DFT-LDA predicts that tetragonal Cd₂SSe in P4/mmm has an atomic volume of 20.7 Å^3/atom.
DFT (PBEsol) predicts that monoclinic BaCaCu₈P₄ in C2/m (+1.5% biaxial strain in the (100) plane) has a theoretical band gap of 0.00 eV.
r2SCAN+D3(BJ) predicts that monoclinic C₄H₃BrN₂ in P2₁/c (at 4 GPa) (remark: without LO-TO splitting) has a top zone-centre optical mode of 3220 1/cm.
hybrid DFT (HSE06) gives rhombohedral Co₃AgPd₂Sb₆ in R3̄ (remark: doubtful: it includes the strain energy of another functional's geometry) an E_form of -0.13 eV per atom.